Computed values

According to MACE-MPA-0+D3(BJ) (machine-learned potential), a sheet of GaS in P-6m2 (1 layer) has a cleavage energy E_cl of 0.3 J/m2. According to PBE+D3(BJ), a sheet of Hf2TiS6 in C2/m, No. 12 (1 layer) has a cleavage energy E_cl of 0.4 J/m2. According to PET-OMAD-S+D3(BJ) (machine-learned potential), a sheet of 4H-tin(IV) sulfide (2 layers) has a cleavage energy E_cl of 0.5 J/m2. At the rev-vdW-DF2 level, a sheet of rhombohedral SbI3 in R-3 (2 layers) shows a cleavage energy E_cl of 0.2 J/m2. According to rev-vdW-DF2, a sheet of VGe2As in R3m, No. 160 (3 layers) has a cleavage energy E_cl of 0.7 J/m2. According to PBE+D3(BJ), a sheet of 1T-SnSSe (3 layers) has a cleavage energy E_cl of 0.4 J/m2. According to PBE+D3(BJ), a sheet of HfSnS3Se in Cm (2 layers) has a cleavage energy E_cl of 0.4 J/m2. According to SevenNet-l3i5+D3(BJ) (machine-learned potential), a sheet of Sb2Se2Te in R3m (1 layer) has a cleavage energy E_cl of 0.5 J/m2. According to PBE+D3, a sheet of ε-indium monoselenide (3 layers) has a cleavage energy E_cl of 0.3 J/m2. According to PET-OMAD-S+D3(BJ) (machine-learned potential), a sheet of WMoSe4 in Pmma, No. 51 (1 layer) has a cleavage energy E_cl of 0.9 J/m2. At the CHGNet 0.3.0+D3(BJ) (machine-learned potential) level, a sheet of 1T-hafnium diselenide in P-3m1, No. 164 (3 layers) shows a cleavage energy E_cl of 0.5 J/m2. At the PET-OMAD-S+D3(BJ) (machine-learned potential) level, a sheet of titanium trisulfide in P2_1/m, No. 11 (3 layers) shows a cleavage energy E_cl of 0.7 J/m2.